Calculations on As substituting for Sb in rhombohedral Sb [R-3m] (3.12% As) with LDA (remark: doubtful: the k-mesh, or the interpolation on it, may be too coarse) yield a density of electronic states g(E) within roughly 0.4 eV on either side of the Fermi level of 0.221 states/eV per atom. Calculations on an Al substitutional on Sn (site 6 of 7) in Sn$_{7}$Si$_{5}$ [P3m1] (4.76% Al) with GGA-PBE yield a density of electronic states g(E) within roughly 0.4 eV on either side of the Fermi level of 0.183 states/eV per atom. Calculations on ZrTi$_{2}$VSi$_{4}$ [Pmmm] with GGA-PBE yield a density of electronic states g(E) within roughly 0.4 eV on either side of the Fermi level of 0.633 states/eV per atom. Calculations on a N substitutional on O in α-tin(II) oxide (25% N) with LDA yield a density of electronic states g(E) within roughly 0.4 eV on either side of the Fermi level of 0.194 states/eV per atom.